Computed values

| compound | system | theory | remark | result |
|---|---|---|---|---|
| Ti(CH3)/Ti5Si3(0001) with mixed Si/Ti termination | - | rev-vdW-DF2 | the program warned about an electronic state | work function change on adsorption (one adsorbate per 1.44 nm²) -0.36 eV; highest harmonic wavenumber of the adsorbate 2913 cm-1 |
| Al(C2H5)3 on aluminum-terminated γ-TiAl(110) with a pre-existing fluorine coverage of 17.5 atoms per nm² | supercell area of 1.37 nm² | rev-vdW-DF2 | the surface itself rearranges; the layer has a lower arrangement that the search missed; the search may have missed a lower arrangement of the layer; may include a further rebuilding of the surface | work function change on adsorption 0.38 eV; highest harmonic wavenumber of the adsorbate 2978 cm-1 |